Simulation summary

HgCd₃Te₄ (mercury cadmium telluride) (space group I4̄2m); r2SCAN and r2SCAN+rVV10; refractive indices for light polarised (across c): 2.952; refractive indices for light polarised (along c): 2.947
BaCaMgAs2 (space group Cmc21); r²SCAN; refractive indices for light polarised (along a): 2.844; refractive indices for light polarised (along b): 2.861; refractive indices for light polarised (along c): 2.827
ZnBeTe₂ (zinc beryllium telluride) (space group Pmc2₁); r²SCAN; refractive indices for light polarised (along a): 2.676; refractive indices for light polarised (along b): 2.697; refractive indices for light polarised (along c): 2.723
ZnAl₁₀O₁₆ (zinc aluminum oxide) (space group R3m); r²SCAN; refractive indices for light polarised (across c): 1.748; refractive indices for light polarised (along c): 1.733
As1 Ge1 In1 S1 (space group P3m1); r2SCAN and r2SCAN+rVV10; refractive indices for light polarised (across c): 3.133; refractive indices for light polarised (along c): 2.790
La₄Zr₃O₁₂ (lanthanum zirconium oxide) (space group P1); r²SCAN; refractive indices for light polarised (at θ = 61° from z and φ = 52° from x): 2.081; refractive indices for light polarised (at θ = 44° from z and φ = 178° from x): 2.112; refractive indices for light polarised (at θ = 60° from z and φ = −56° from x): 2.127
Ba2 F2 Se2 Zn1 (space group P4̄m2); r²SCAN; refractive indices for light polarised (across c): 2.210; refractive indices for light polarised (along c): 1.985
LaSnF₇ (lanthanum tin fluoride) (space group P2₁); r²SCAN; refractive indices for light polarised (at θ = 80° from z and φ = 180° from x): 1.465; refractive indices for light polarised (along b): 1.467; refractive indices for light polarised (at θ = 10° from z and φ = 0° from x): 1.476